compound  space group  case  functional  remark  result
bare TiN(100)  -  C atom (bonded to H, 2 C and Mg; one of 6 alike) of intact adsorbed MgCp2, coverage 0.86 per nm²  r²SCAN ΔSCF on r²SCAN+rVV10 geometries  its lab check passed, but had no case like this; partly dissociated, with a bond stretched by over 18%; the hole is probably overscreened in this small cell; a charge-transfer final state, so the main line may lie higher  core-level C 1s binding energy (from the Fermi level, calibrated to one measured line) 285.41 eV
CdS (cadmium sulfide)  P63mc, #186  WZ, [0001] tension, other σ_ij = 0  DFT-r2SCAN  -  shortest Cd-S distance (among the unstrained crystal's neighbours, at the highest stress) 2.57 Å; longest Cd-S distance (among the unstrained crystal's neighbours, at the highest stress) 2.84 Å
a-GaZnO (Ga:Zn = 5:1)  -  Ga atom (bonded to 4 O at 1.84 Å), defect-free, melt-quenched sample 5  r²SCAN with semicore states  such values missed their lab check; a learned potential made the glass  quadrupole coupling C_Q of ⁷¹Ga -19.8 MHz
(44-83) TB in WC-type TaN  -  -  DFT-PBEsol  not checked against measurements; a lower structure may exist; may not be converged; the cut leaves faces that lie above the crystal's plain ones  work of separation 4.45 J/m²